{"compound": "(110) boundary between ferroelectric domains with polarizations 180° apart in tetragonal BaTiO3", "system": "both lattice directions normal to the polar axis strained by -1.5%", "method": "r2SCAN+rVV10", "remark": "this method missed its lab check", "wall width 2ξ of a tanh profile [Å]": 3.1}
{"compound": "180° domain wall lying on (11-20) in R3c LiNbO3", "system": "180° Y wall under +3% basal-plane biaxial strain", "method": "r2SCAN", "wall width 2ξ of a tanh profile [Å]": 2.7}
{"compound": "180° domain wall lying on (10-10) in R3c LiTaO3", "system": "X wall, -2% biaxial strain perpendicular to the polar axis", "method": "PBEsol", "wall width 2ξ of a tanh profile [Å]": 1.9}
{"compound": "(100) boundary between ferroelectric domains with polarizations 180° apart in tetragonal PbTiO3", "system": "both lattice directions normal to the polar axis strained by +2%", "method": "PBEsol", "remark": "the same calculation in r2SCAN+rVV10 missed its lab check", "wall width 2ξ of a tanh profile [Å]": 4.2}
{"compound": "(110) boundary between ferroelectric domains with polarizations 180° apart in tetragonal KNbO3", "system": "both lattice directions normal to the polar axis strained by -2%", "method": "r2SCAN+rVV10", "remark": "this method missed its lab check", "wall width 2ξ of a tanh profile [Å]": 2.9}